Computed values

Task: estimate the DFT-PBEsol result for a (001)-oriented surface of WNb$_2$ (space group Fmmm) (film thickness 6.9 Å).
Answer: E$_{surf}$ 2.47 J/m²

Q: What does rev-vdW-DF2 give for an ultrathin sheet of alpha-molybdenum trioxide (thickness of 2 layers)?
A: The cleavage energy E$_{cl}$ is 0.28 J/m².

Task: estimate the DFT-PBEsol result for a (10$\bar{1}$0)-oriented surface of diniobium carbide (space group P$\bar{3}$m1) (film thickness 13.6 Å).
Answer: near-Fermi-level density of states (DOS, window half-width ≈ 0.2 eV) 0.661 states/eV per atom

Task: estimate the MACE-MPA-0 (machine-learned potential) result for neutral $\mathrm{v_{O}}$ (6-fold site) in orthorhombic potassium niobate (supercell size: 30 atoms, reference: pure elements).
Answer: formation energy 4.52 eV